Relaxed structures from a DFT study of the reaction Ru(cymene)(tmm)* → Ru(tmm)* + cymene* on Ru(0001) precovered with 10.1 H per nm²

They can include metastable forms and reference structures, such as a clean host or a free molecule. Learned potentials proposed many of the starting structures, and made any amorphous part.

A slab (H16Ru100), relaxed in rev-vdW-DF2 with the first 50 atoms held:
116
Lattice="13.5531 0 0 -6.7765 11.7373 0 0 0 27.5" pbc="T T F"
Ru 0 1.565 6
Ru 2.711 1.565 6
Ru 5.421 1.565 6
Ru 8.132 1.565 6
Ru 10.842 1.565 6
Ru -1.355 3.912 6
Ru 1.355 3.912 6
Ru 4.066 3.912 6
Ru 6.777 3.912 6
Ru 9.487 3.912 6
Ru -2.711 6.26 6
Ru 0 6.26 6
Ru 2.711 6.26 6
Ru 5.421 6.26 6
Ru 8.132 6.26 6
Ru -4.066 8.607 6
Ru -1.355 8.607 6
Ru 1.355 8.607 6
Ru 4.066 8.607 6
Ru 6.776 8.607 6
Ru -5.421 10.955 6
Ru -2.711 10.955 6
Ru 0 10.955 6
Ru 2.711 10.955 6
Ru 5.421 10.955 6
Ru 1.355 0.782 8.138
Ru 4.066 0.782 8.138
Ru 6.777 0.782 8.138
Ru 9.487 0.782 8.138
Ru 12.198 0.782 8.138
Ru 0 3.13 8.138
Ru 2.711 3.13 8.138
Ru 5.421 3.13 8.138
Ru 8.132 3.13 8.138
Ru 10.843 3.13 8.138
Ru -1.355 5.477 8.138
Ru 1.355 5.477 8.138
Ru 4.066 5.477 8.138
Ru 6.777 5.477 8.138
Ru 9.487 5.477 8.138
Ru -2.711 7.825 8.138
Ru 0 7.825 8.138
Ru 2.711 7.825 8.138
Ru 5.421 7.825 8.138
Ru 8.132 7.825 8.138
Ru -4.066 10.172 8.138
Ru -1.355 10.172 8.138
Ru 1.355 10.172 8.138
Ru 4.066 10.172 8.138
Ru 6.777 10.172 8.138
Ru 0 1.564 10.269
Ru 2.71 1.564 10.268
Ru 5.422 1.564 10.262
Ru 8.132 1.564 10.264
Ru 10.842 1.563 10.268
Ru -1.355 3.915 10.258
Ru 1.355 3.916 10.258
Ru 4.068 3.916 10.263
Ru 6.778 3.912 10.259
Ru 9.485 3.916 10.263
Ru -2.704 6.262 10.261
Ru 0.001 6.26 10.271
Ru 2.706 6.257 10.25
Ru 5.421 6.26 10.264
Ru 8.138 6.256 10.262
Ru -4.062 8.605 10.258
Ru -1.354 8.601 10.26
Ru 1.357 8.603 10.266
Ru 4.067 8.608 10.265
Ru 6.779 8.606 10.27
Ru -5.418 10.954 10.27
Ru -2.704 10.953 10.263
Ru -0.002 10.953 10.265
Ru 2.709 10.954 10.268
Ru 5.424 10.954 10.269
Ru -1.357 5.488 12.324
Ru 1.356 5.488 12.324
Ru 4.032 5.499 12.341
Ru 9.526 5.494 12.345
Ru -2.705 7.821 12.323
Ru -0.008 7.822 12.325
Ru 2.704 7.793 12.339
Ru -1.35 10.13 12.344
Ru 1.353 0.783 12.393
Ru 4.063 0.759 12.392
Ru 6.777 0.759 12.391
Ru 9.494 0.779 12.391
Ru 12.2 0.784 12.391
Ru 5.4 3.14 12.387
Ru 8.152 3.143 12.389
Ru 0.001 3.169 12.36
Ru 2.7 3.161 12.362
Ru 10.855 3.159 12.361
Ru 6.775 5.499 12.392
Ru 5.406 7.817 12.362
Ru 8.167 7.822 12.362
Ru -4.044 10.144 12.362
Ru 1.333 10.143 12.365
Ru 4.063 10.149 12.393
Ru 6.784 10.168 12.393
H 0.001 0.005 13.438
H -1.352 2.41 13.42
H 1.354 2.408 13.419
H 4.061 2.367 13.414
H 6.773 2.353 13.398
H 9.488 2.374 13.422
H 5.4 4.71 13.41
H 8.144 4.711 13.412
H 6.779 7.02 13.425
H 2.679 9.341 13.417
H -5.373 9.36 13.433
H 5.402 9.373 13.433
H -4.046 11.727 13.426
H -1.356 11.714 13.421
H 1.336 11.725 13.423
H 4.059 11.735 13.429
